Simulation summary

Compound, Symmetry, Functional, Result
orthorhombic SrLaCuSe3, "Pnma, no. 62", r²SCAN, volume 25 Å³/atom
RhCd7Zn8Sn16Sb32, P-4, r²SCAN+rVV10, density 5.77 g/cm³; energy above competing phases 40 meV/atom; cohesive energy 2.76 eV/atom; states at Fermi level 0.17 per eV per atom